First-principles data

When In on Sn's site next to Sb on Sn's site in rutile SnO2 (P42/mnm) (charge +1, spin 1/2, about Cs symmetry, nucleus: Sn with 6 O at 1.99 to 2.15 Å, 2.15 Å from the atom with the most spin) is calculated with r2SCAN on HSE06 geometries (remark: the isotropic part lacks core polarization), the isotropic ¹¹⁹Sn hyperfine coupling a is 130 MHz and the axial ¹¹⁹Sn hyperfine coupling b (A∥ = a + 2b) is 4.10 MHz.